DFT results

We ran RPBE//r2SCAN+rVV10 on the reaction N-SiH2I* + NH2 → N-SiHI* + NH3 (hydrogen abstraction by a radical; following N-H* + SiH2I2 → N-SiH2I* + HI; the grafted Si is bonded to one NH of the surface) on β-Si3N4(0001) surface with 6.0 NH2/nm² and 6.0 NH/nm² (simulation cell of area 1.50 nm²) (remark: not checked against measurements; no other adsorption site was searched) and found that its ΔE_ads of the pre-reaction complex (negative when bound) is -0.03 eV.
We ran RPBE on r2SCAN+rVV10 geometries on a shorted FeCAP made of (111)-oriented Pca21 Hf0.5Zr0.5O2 and Ru(0001) electrodes (6 cation planes thick, ordered alloy, hcp Ru strained to fit the film, abrupt single-domain model, polarization counted from cubic fluorite, with 1 O removed for each outermost cation at its top interface, at the bottom electrode) (remark: the same calculation in r2SCAN+rVV10 missed its lab check; includes any change in the interface's bonding) and found that its n-type Schottky barrier for P away from the electrode relative to P toward it is -0.23 eV.
When the etch step *NbOCl + *Cl → NbOCl2(g) (the Nb is an adatom, and takes Cl from the terrace) on Nb(110) with 3.3 Cl per nm² on its terrace (1.23 nm² cell) is calculated with RPBE//r2SCAN+rVV10 (remark: not checked against measurements; the open-shell product is less sure), the effective activation energy Ea,eff (largest uphill climb from any state to a later one, desorption included) is 3.40 eV.
We ran LAK + Boltzmann transport with a constant mean free path on rock-salt zirconium nitride (r2SCAN-relaxed structure) (remark: the same calculation in r2SCAN missed its lab check) and found that its ordinary RH at 295 K (low-field limit, negative if electron-like) is -1.24 ×10⁻¹⁰ m³/C.